Calculated properties

Zn2InAlO5 (space group P63/mmc), +2% biaxial strain in the (0001) plane by MACE-MPA-0 (machine-learned potential) => volume 12.1 Å³/atom